First-principles data

Q: What does HSE06-D3//r2SCAN+rVV10 give for AlMe2Cl adsorbed on diamond(111), with one H on each top C atom (adsorbed without dissociation, 1.14/nm²) (remark: not checked against measurements)?
A: The adsorption energy (against half a free [AlMe2Cl]2 molecule) is 0.20 eV.

Q: What does DFT (PBEsol) give for Pca2₁ Hf₀.₅Zr₀.₅O₂ with 3.12% Zn on cation sites, compensated by vacancies on 1.56% of O sites ((111) thin film under 0% epitaxial strain, equal biaxial, one Zr₁₆Hf₁₅ZnO₆₃ SQS supercell, single-domain, Cartesian 1 along the longest lattice vector of the polar cell, 3 along +P with fluorite as the zero of polarization) (remark: not checked against measurements)?
A: The piezoelectric constant d33,f of a clamped film (along its normal) is -1.90 pm/V.

Task: estimate the rev-vdW-DF2 result for the Cu_3 cluster on NH₂/H-terminated Si(100)-(2×1) (one NH₂ and one H per dimer, all NH₂ on the same side of the dimer row) (unreacted with the surface) (remark: the same calculation in r2SCAN+rVV10 missed its lab check; may include a change of the surface itself; an atom lies within the surface; rests on an intact structure that is metastable against reacting with the surface; the flat form may be barely stable, or a saddle).
Answer: energy of the heaped or upright form less the flat-lying form 0.28 eV

Q: What does ωB97M-V/SMD//B3LYP-D4 give for the aqueous oxidation of the Si-Si bond of Si(OSiH3)3-SiH3 (a cluster model of silicon under its native oxide) by peracetic acid (explicit solvation by 3 extra waters, 1 molar etchant, oxidation in more than one elementary step) (remark: this method missed its lab check)?
A: The gas-phase electronic part of the Gibbs energy barrier at 25 °C is 46.8 kJ/mol, the continuum solvation part of the Gibbs energy barrier at 25 °C is -30.3 kJ/mol, the zero-point part of the Gibbs energy barrier at 25 °C is 2.8 kJ/mol, the thermal enthalpy part of the Gibbs energy barrier at 25 °C is -4.4 kJ/mol and the entropic (-TΔS) part of the Gibbs energy barrier at 25 °C is 70.6 kJ/mol.